Q: What does r²SCAN give for Y7Rh2S2 in Imm2?
A: The formation energy is -1.1 eV/atom.

Q: What does r²SCAN give for SrAgVO4 in P21/m?
A: The valence-band separation E_v1 − E_v2 is 0.09 eV.

Task: estimate the r²SCAN result for BiCuIrO5 in Cc.
Answer: D(E_F) with spin-orbit interaction 0.21 per eV per atom

Q: What does r²SCAN give for YScCu2Ga2 in P-3m1?
A: The imaginary part of the interband dielectric function at 3 eV is 7.8 and the imaginary part of the interband dielectric function at 5 eV is 10.

Q: What does r²SCAN give for La3Rh2IrSn3 in P-62m?
A: The 5d-projected electron count per La site in the occupied bands is 2.2, the occupied La 5d band centre relative to E_F is -2.37 eV, the 4f-projected electron count per La site in the occupied bands is 0.2, the occupied La 4f band centre relative to E_F is -1.64 eV, the 4d-projected electron count per Rh site in the occupied bands is 8.4 and the occupied Rh 4d band centre relative to E_F is -2.14 eV.

Task: estimate the r2SCAN+rVV10 result for C32H40N2O4 in P1.
Answer: mean atomic volume 8 A^3/atom

Q: What does r2SCAN+rVV10 give for BaLaAgSe2S in Cmcm?
A: The effective mass of holes in the a direction is 0.78 m0, the b-axis hole mass m_h,b is 0.81 m0 and the hole mass parallel to the c-axis is 2.3 m0.

Q: What does r²SCAN give for YMgZn4 in F-43m?
A: The yttrium electric field gradient (V_zz) is 0.00 ×10²¹ V/m², the magnesium electric field gradient (V_zz) is 0.00 ×10²¹ V/m², the zinc electric field gradient (V_zz) is 0.60 ×10²¹ V/m², the electric field gradient asymmetry η at the zinc nucleus is 0.00, the Zn NQCC (absolute value) is 1.78 MHz and the highest NQR transition frequency for Zn is 0.534 MHz.

Task: estimate the r2SCAN+rVV10 result for AuTeCl7 in P-1.
Answer: C45 1.8 GPa, C46 -1.1 GPa and C56 -1.4 GPa

Q: What does r2SCAN+U shifted to the HSE06 gap give for Rb2NaUCl8 in P2/m?
A: The theoretical blueshift of the absorption onset from the bandgap is 0.08 eV, the direct absorption onset at α = 10 μm⁻¹ is 4.03 eV, the direct contribution to the absorption coefficient at 589 nm is 0.00 per μm and the ideal PCE at 0.5 μm absorber thickness (direct transitions only) is 10.5 %.

Task: estimate the r²SCAN result for Nb2Ru5Si in Pbam.
Answer: resistivity–mean free path product along the worst axis 24.4 ×10⁻¹⁶ Ω m²

Q: What does r²SCAN give for PtZn2 in Cmcm?
A: The real part of the dielectric constant at a wavelength of 633 nm is -9.9 and the imaginary part of the dielectric constant at a wavelength of 633 nm is 13.

Q: What does r²SCAN give for CaY2Pt3 in P4/mmm?
A: The real part of the dielectric constant at a wavelength of 633 nm is -8.6 and the imaginary part of the dielectric constant at a wavelength of 633 nm is 13.

Q: What does r²SCAN give for Y2Pd3Ga4 in Cmce?
A: The formation energy is -0.8 eV/atom.

Task: estimate the r²SCAN result for Mg5Zn3 in Cmmm.
Answer: formation energy 0.0 eV/atom

Task: estimate the HSE result for InGaSe3 in P61.
Answer: theoretical minimum direct energy gap 2.33 eV and theoretical E_g (with SOC) 2.25 eV

Q: What does r²SCAN give for VAu5 in Cmmm?
A: The partial DOS of V 3d states at E_F per eV and V atom is 1.11 and the partial DOS of Au 5d states at E_F per eV and Au atom is 0.078.

Q: What does r²SCAN give for Ni4Rh2Cu3 in C2/m?
A: The mean atomic volume is 12 A^3/atom.

Task: estimate the r2SCAN+rVV10 result for CsRb2ZrCl8 in P2/m.
Answer: formation energy -2.1 eV/atom

Task: estimate the r²SCAN result for Ca3Y5 in P4/mmm.
Answer: formation energy 0.0 eV/atom

Q: What does r²SCAN give for CaYRhPt in F-43m?
A: The imaginary part of the interband dielectric function at 3 eV is 5.4 and the imaginary part of the interband dielectric function at 5 eV is 9.8.

Task: estimate the r²SCAN result for BaSrPd4 in F-43m.
Answer: 5p-projected electron count per Ba site in the occupied bands 5.9, occupied Ba 5p band centre relative to E_F -13.91 eV, 4d-projected electron count per Pd site in the occupied bands 9.5 and occupied Pd 4d band centre relative to E_F -2.80 eV

Q: What does r2SCAN+rVV10 shifted to the HSE06 gap give for Tl2Pm2US6 in C2/m?
A: The refractive index at 589 nm normal to the ab plane is 2.36, the index of refraction at 589 nm along a principal axis tilted 3° from a is 2.43 and the n(589 nm, E nearly ⊥ ac) is 2.46.

Q: What does r2SCAN+rVV10 give for C15H14N2 in Fdd2?
A: The effective mass of electrons along the crystallographic a axis is 12 m0, the m_e*[001] is 15 m0 and the effective electron mass in the b direction is 21 m0.

Q: What does r²SCAN give for Mg4PdAgAu2 in R-3m?
A: The ⟨V_Bader⟩(Mg) is 5.7 Å3, the ⟨V_Bader⟩(Pd) is 26.4 Å3, the ⟨V_Bader⟩(Ag) is 24.9 Å3 and the ⟨V_Bader⟩(Au) is 31.3 Å3.

Q: What does r²SCAN give for SrLa3Zn4 in P4/mmm?
A: The minimum La–Zn interatomic distance is 3.24 Å and the minimum Sr–Zn interatomic distance is 3.31 Å.

Q: What does r²SCAN give for LuZn3As3 in P63/mmc?
A: The mean atomic volume is 21 A^3/atom.

Q: What does r²SCAN give for Li2Tl2PuS4 in C2/m?
A: The conduction-band effective mass is 7.10 m0.

Q: What does r²SCAN give for Nb5Si2As in I4/mcm?
A: The R(450 nm) is 47 %, the R(550 nm) is 51 %, the R(633 nm) is 52 % and the R(650 nm) is 53 %.

Q: What does r2SCAN with spin–orbit coupling give for K4MnRu4(CO3)8·8H2O in P-1?
A: The MAE density is 0.65 MJ/m³, the magnetic anisotropy energy (MAE) is 0.57 meV per magnetic atom and the spin-only saturation magnetization μ₀M_s is 0.18 T.

Task: estimate the r²SCAN result for La3Pt2Ge3 in Cmcm.
Answer: resistivity–mean free path product along the worst axis 160 ×10⁻¹⁶ Ω m²

Q: What does r²SCAN give for RbTlSbF5 in Cmcm?
A: The ⟨V_Bader⟩(Rb) is 24.5 Å3, the ⟨V_Bader⟩(Tl) is 29.2 Å3, the ⟨V_Bader⟩(Sb) is 19.4 Å3 and the ⟨V_Bader⟩(F) is 15.3 Å3.